Simulation summary

HfCoGe2Si2 (R3m); SCAN+rVV10; calculated energy gap: 0.00 eV
RbLiMgCl4 (I4mm); r2SCAN meta-GGA; V/N: 27.3 Å³/atom
TiZrGeSe6 (R3); r2SCAN+rVV10; density: 5.290 g/cc; average distance from each atom to its closest neighbor: 2.579 Å; lattice constant a: 6.371 Å; lattice constant c: 18.36 Å; average distance from the Ge site to its 6 nearest neighbors: 2.577 Å
RuRh3 (P-6m2); DFT (PBEsol); bulk elastic modulus: 306 GPa
MgIr2Ga (P4/mmm), +1.5% biaxial strain in the (100) plane, other dimensions held; PET-OMAD-S (machine-learned potential); E(ε) − E(0): 8.522 meV per atom; half-trace of the in-plane stress tensor (compression negative): 6.255 GPa
manganese metasilicate (Pmma); r2SCAN+rVV10 (remark: not the ground state; doubtful); hole eff. mass (directional harmonic avg.): 3.221 m₀
ordered Mg0.25Cd0.75S (P-43m); LMBJ; calculated energy gap: 3.13 eV
Hf2GaO (R3m), at the lattice parameters of Ti2GaO; r2SCAN+D3(BJ)-ATM; average DOS within approximately ±0.2 eV of the Fermi level: 0.730 states/eV per atom; mean Fermi velocity ⟨v_F⟩: 2.722 10⁵ m/s
SnSi7 (I-42m), -3% biaxial strain in the (001) plane; PBEsol on HSE06 bands + spin-orbit coupling (remark: doubtful); one-third of the trace of the electron mobility tensor at 300 K: 1830 cm2/V·s; electron mobility μ_n (avg. in strained plane, T = 300 K): 1470 cm2/V·s; μ_e at 300 K (⊥ strained plane): 2550 cm2/V·s; p-type carrier mobility at 300 K (orientational average): 2530 cm2/V·s; in-plane averaged hole mobility μ_h (strained plane, T = 300 K): 2485 cm2/V·s; mobility of holes along the normal to the strained plane at T = 300 K: 2620 cm2/V·s
Sr4SnTe5 (I4/mmm), ε_[001] = -0.75%, uniaxial; r2SCAN meta-GGA; V/N: 36.5 Å³/atom
33R-silicon carbide, biaxially strained by +1% in the (11-20) plane; v2-sregTM; calculated minimum direct energy gap: 3.129 eV; vs measured: unstrained SiC (3C, F-43m): smallest direct gap = 6.0 eV (298 K)
Ca2La4Sn2ON (I4/mmm); HSE06 hybrid DFT (remark: without LO-TO splitting); highest-frequency Γ mode without LO–TO splitting: 345 1/cm
MgAg2Cu (I4/mmm), biaxially strained by -1.2% in the (110) plane; HSE06 hybrid DFT; average DOS within approximately ±0.2 eV of the Fermi level: 0.244 states/eV per atom; mean Fermi velocity ⟨v_F⟩: 14.79 10⁵ m/s; E(ε) − E(0): 2.178 meV per atom; half-trace of the in-plane stress tensor (compression negative): -1.750 GPa
TlAsSe2 (R3m); r2SCAN meta-GGA (remark: without LO-TO splitting); highest-frequency Γ mode without LO–TO splitting: 206 1/cm
Ge2Sn4SiC (Amm2), ε_[100] = -0.8%, uniaxial; DFT-LDA; V/N: 23.6 Å³/atom
Na2TiTeO6 (R3), biaxially strained by -2.4% in the (0001) plane; HSE06 hybrid DFT; V/N: 12.0 Å³/atom